DFT results

Formula  Symmetry  Case  Theory  Remark  Result
YCuIn3  I4mm  -  PET-MAD-S 1.6 (machine-learned potential)  -  atomic volume 22.6 Å³/atom
Mg2CuN2  C2/m  -  r²SCAN+rVV10  -  atomic volume 12.5 Å³/atom
Cd2Hg4STe5  #156  +1.5% strain applied along the [1-100] axis  PET-MAD-S 1.6 (machine-learned potential)  without LO-TO splitting  highest phonon wavenumber at q = 0 (without LO–TO splitting) 256 cm-1
Ba4PI4Br  C2/m  +1.6% biaxial strain in the (100) plane, other dimensions held  vdW-DF2  -  calculated electronic band gap 1.65 eV
ordered Sr1.5Ca0.5Ga  #123  -  WC  -  density of electronic states g(E) within roughly 0.2 eV on either side of the Fermi level 0.757 states/eV per atom
LaMgZn2  Amm2  -  DFT (r2SCAN)  -  density of electronic states g(E) within roughly 0.2 eV on either side of the Fermi level 0.487 states/eV per atom; avg. Fermi velocity v_F 3.949 10⁵ m/s; directionally averaged bare plasma frequency 3.130 eV; mean ρ_0 × λ over crystal directions 24.18 10⁻¹⁶ Ω m²
Fr2AgGaF6  #225  (111) plane strained biaxially by +1.5%  r²SCAN+D3(BJ)-ATM  -  calculated electronic band gap 3.36 eV
Ti3WRu4  #123  -  AM05  -  calculated electronic band gap 0.00 eV
MgZn2SeTe2  #156  lattice fixed to that of CdZn2SeTe2  HSE03  -  calculated electronic band gap 1.47 eV
La3HF2Cl6  #8  -  rVV10  -  incompressibility 33 GPa
ordered ZnGe0.5Si0.5As2  #82  -  PET-OMAD-S+D3(BJ) (machine-learned potential)  -  min. optical phonon freq. at Γ (imag. as negative) 67.00 cm-1; lattice thermal conductivity at 300 K, averaged over x, y and z 17.86 W/(m K); κ_ph(300 K) perpendicular to the c axis 18.50 W/(m K); lattice thermal conductivity κ_L along c at 300 K 16.59 W/(m K); directionally averaged lattice thermal conductivity at 300 K without isotope scattering 18.42 W/(m K)
Cu3O  P-31m  at 3 GPa  HISS  doubtful  calculated direct band gap 1.324 eV